PBEsol gives the (010) surface plane of CoMnS₃ (P2₁/m, no. 11) (8.2 Å slab) (remark: doubtful) a total magnetic moment per atom of 0.19 μB/atom.
r²SCAN gives a nanosheet of NiV₂F₁₂ (P1̄, no. 2) (layer number N = 1) an IP of 8.43 eV.
EAM (force field) predicts that Pt4Au5 (I4/mmm) has a Hill shear modulus of 35.46 GPa, a Young's modulus E in the Hill approximation of 98.67 GPa, an elastic stiffness coefficient c11 of 229.0 GPa, an elastic stiffness coefficient c12 of 104.5 GPa, an elastic stiffness coefficient c13 of 132.3 GPa and an elastic stiffness coefficient c33 of 172.5 GPa.
PBEsol gives the (110) surface plane of GaAlNP (Pmc2₁, no. 26) (6.1 Å slab) an electron affinity χ of 3.42 eV.
r²SCAN predicts that a neutral Si-on-Ag antisite in YAg₂Si₂ (I4/mmm, no. 139) (simulation box of 25 atoms) has a mean outward NN displacement Δr around the defect of -0.076 angstrom and a largest displacement magnitude among host-lattice atoms of 0.077 angstrom.
HSE06 predicts that the (010) surface plane of cesium selenide (Fdd2, no. 43) (9.6 Å slab) has an electron affinity χ of 0.76 eV.
PBEsol gives the (11-20) surface of SmTlTe2 (R-3m) (4.5 Å film) a DOS within ~0.2 eV of E_F of 2.624 states/eV per atom, a spin polarisation in the vicinity of the Fermi level of 76.60 % and a largest local spin magnetic moment μ_spin of 5.348 μB.
PET-OMat-S (machine-learned potential) predicts that a Sn atom occupying a Zn lattice site in stannite-type Cu₂ZnSiTe₄ (substituted fraction x = 1/4) has an energy of substitution of 1.25 eV.
r²SCAN predicts that the (010) surface plane of In₃Se₂S₂ (C2/m, no. 12) (7.7 Å slab) has a specific surface energy of 0.24 J/m^2.
WC predicts that Ti₂CuAl (P2₁/m, no. 11) has a DOS within ~0.2 eV of E_F of 0.754 states/eV per atom.
HSE12 gives a neutral Hg-on-In antisite (next to 2 Hg and 4 Te) in In₄HgTe₃ (P2/c, no. 13) (simulation box of 32 atoms) a DOS within ~0.4 eV of E_F of 0.300 states/eV per atom.
PBEsol predicts that the (100) surface of BeZn3Se4 (I-42m) (11.0 Å film) has an IP of 5.98 eV.
DD-r2SCANH gives CdSnO3 (R-3c) a strong-absorption edge at α = 10 × 10⁴ cm⁻¹ of 4.381 eV, a 589 nm reflectivity of 10.64 %, a refractive index at 589 nm of 1.968, an Im(ñ) at 589 nm of 0.000, a refractive index at 193 nm of 2.129 and an Im(ñ) at 193 nm of 0.391.
HSE06 predicts that a neutral In-on-Cr antisite in CrPd₆In (P4/mmm, no. 123) (relative to the pure elements, supercell of 32 atoms) (remark: doubtful: it includes the strain energy of another functional's geometry) has a formation energy of -1.11 eV.
PBEsol predicts that the (001) surface plane of samarium oxyfluoride (Pnma, no. 62) (6.8 Å slab) has an IP of 4.64 eV.
SCAN+rVV10 gives a neutral vacancy on the Hf sublattice in Hf₂Cr₃Mn (R3̄m, no. 166) (simulation box of 24 atoms) a DOS within ~0.4 eV of E_F of 0.929 states/eV per atom.